BiPTe (Pnma) by DFT (LDA) => density of states N(E) averaged over approximately E_F ± 0.4 eV 0.251 states/eV per atom
Ca2Pt7GaSi3 (I-4m2), Hf-for-Ca substitution (Hf_Ca), 1 in 4 by r²SCAN+SOC => density of states N(E) averaged over approximately E_F ± 0.4 eV 0.298 states/eV per atom